Computed values

Calculations on Ta substituted at the Pd position in non-crystalline Pd80Si20 (avg. over sites) with DFT-r2SCAN (remark: not checked against measurements; a learned potential made the glass; sites were chosen for an easy hop of the host's atom) yield a barrier to hop into a neighbouring Pd vacancy of 0.49 eV.